First-principles data

1. TaSi (Cmcm, No. 63): OFR2 average volume per atom 15.0 Å³ per atom